Compound	Symmetry	Functional	Remark	Surface energy γ [J/m2]
(110)-oriented Mg8MoCd7Sn16As32 surface	P-4	r²SCAN+rVV10	may be polar	0.80
(10-1)-oriented NaLiMgSnSe4 surface	P21	r²SCAN+rVV10	-	0.40
(001)-oriented MoTeSe surface	P21/c	r²SCAN+rVV10	-	0.17
(210)-oriented Sr7Sn23Sb2O32 surface	P1	r2SCAN	-	0.40